Simulation summary

[transition-state theory on HSE06-D3(BJ)//r2SCAN+rVV10] hydroxylated wurtzite ZnO(0001) (5.6 bridging OH/nm²), reaction O-H* + Ru(EtCp)2 → O-Ru(EtCp)* + EtCpH (Ru(EtCp)2 = bis(ethylcyclopentadienyl)ruthenium) at a full inhibitor layer of (dimethylamino)trimethylsilane (bound by SiMe3(NMe2) + H* → SiC3H9* + C2H7N; 2.8 per nm²), less one molecule per cell,, cell footprint 1.44 nm², gas pressure set to 10 Pa (remark: not checked against measurements; an unconfirmed saddle; the polar slab has an unscreened field; the separated products may be too high; with estimated vibrations): log10 of the net rate per site in s⁻¹, ignoring competing reactions (150 °C) = -20.5, log10 of the net rate per site in s⁻¹, ignoring competing reactions (250 °C) = -16.9, log10 of the net rate per site in s⁻¹, ignoring competing reactions (350 °C) = -14.4
[transition-state theory on rev-vdW-DF2//r2SCAN+rVV10] amorphous HfO2 slab with a coverage of 6.7 OH nm⁻², holding the O-Ru(PhEt)(Et-chd·H)* complex from addition of Ru(PhEt)(Et-chd) to O-H*, reaction Ru(PhEt)(Et-chd·H)* + H2 → RuH(PhEt)(Et-chd·H)* + H* (with that H on an atom that held the fragment), cell footprint 1.19 nm², gas pressure set to 10 Pa (remark: not checked against measurements; a lower path may exist; one patch of a glass that a learned potential made; the precursor's own reaction is doubtful; the product can fall back, so it assumes a further step that takes 1 s; with estimated vibrations): log10 of the net rate per site in s⁻¹, ignoring competing reactions (150 °C) = -23.9, log10 of the net rate per site in s⁻¹, ignoring competing reactions (250 °C) = -21.4, log10 of the net rate per site in s⁻¹, ignoring competing reactions (350 °C) = -19.6, log10 of the net rate per site in s⁻¹, ignoring competing reactions (450 °C) = -18.4